Simulation summary

Task: estimate the DFT-LDA result for NiAl7 (Fm-3m).
Answer: atomic volume 14.5 Å³ per atom

Q: What does PET-OMat-S (machine-learned potential) give for tetragonal VGe2 (No. 139)?
A: The atomic volume is 14.9 Å³ per atom.

Task: estimate the DFT-LDA result for rhombohedral Be2Mg2Se3Te (No. 160).
Answer: atomic volume 22.2 Å³ per atom

Task: estimate the r2SCAN meta-GGA result for orthorhombic CaMgS2 (No. 63).
Answer: atomic volume 22.3 Å³ per atom

Q: What does EAM (force field) give for Ni2AuCu (P4/mmm)?
A: The atomic volume is 12.6 Å³ per atom.

Q: What does PET-OMat-S (machine-learned potential) give for trigonal KNaZn2Sb2 (No. 164)?
A: The atomic volume is 29.5 Å³ per atom.

Task: estimate the r2SCAN meta-GGA result for tetragonal MoAu6Zn (No. 123).
Answer: atomic volume 17.3 Å³ per atom

Task: estimate the HISS result for orthorhombic CuVO3 (No. 63).
Answer: atomic volume 14.2 Å³ per atom

Q: What does HISS give for tetragonal AlNi2 (No. 139)?
A: The atomic volume is 11.1 Å³ per atom.

Task: estimate the MACE-MPA-0 (machine-learned potential) result for rhombohedral BaIrNiZn (No. 160).
Answer: atomic volume 22.5 Å³ per atom

Task: estimate the DFT (PBEsol) result for monoclinic Ca2AlGaNb2O10 (No. 5).
Answer: atomic volume 12.7 Å³ per atom

Q: What does DFT (PBEsol) give for cubic Ag3SbO4 (No. 218)?
A: The atomic volume is 14.9 Å³ per atom.